| Compound | Space group | System | Method | Mean radial displacement of the defect's first coordination shell (positive outward) [angstrom] | Largest displacement magnitude among host-lattice atoms [angstrom] |
|---|---|---|---|---|---|
| U4Re7Si6 | Im-3m | neutral U vacancy, 34-atom cell | r2SCAN | -0.107 | 0.150 |